DFT results

formula	symmetry	case	functional	volume [Å³ per atom]
Fe2PtAl3	P4/mmm	-2% uniaxial strain along [100]	SOGGA	12.2